First-principles data

As measured, Mg3Sb2 (α, P-3m1) has a band gap of 0.82 eV (298 K). r2SCANh gives Mg3Sb2 (I4_1/acd) a calculated band gap of 2.0 eV.
r2SCAN predicts that LiPt2Al (P4/mmm) has a formation energy of -1.0 eV/atom.